According to DFT-r2SCAN, PbHg2F8 [I-42m] has an electron effective mass of 0.29 m₀. According to r2SCAN+rVV10, C16H20MnN10O4S2 [P-1] has an electron effective mass of 5.60 m₀. According to DFT-r2SCAN, PbSnAs₂O₈ [C2/m] has an electron effective mass of 0.49 m₀. According to r2SCAN+rVV10, sodium thallium neptunium sulfide (NaTl₃Np₃S₈) [R3̄m] has an electron effective mass of 5.60 m₀.